DFT results

| formula | case | theory | remark | Arrhenius activation energy of the surface reaction starting from the adsorbed state at 400 °C [eV] | log10[k(400 °C)/s⁻¹] for the adsorbed precursor state reacting | log10 of the reactive sticking coefficient at 400 °C |
|---|---|---|---|---|---|---|
| bare TaN(100), cubic phase, distorted | reaction MoO2Cl2 → MoO2Cl* + Cl* at a full inhibitor layer of bis(dimethylamino)dimethylsilane (bound by SiMe2(NMe2)2 → SiC4H12N* + C2H6N*; 1.3 per nm²), less one molecule per cell,, surface cell area 1.54 nm², p = 10 Pa | transition-state theory on optB88-vdW//r2SCAN+rVV10 | not checked against measurements; its electronic state is in doubt; the ideal slab's distortion is peculiar to this cell; with estimated vibrations | 0.72 | 7.8 | 0.0 |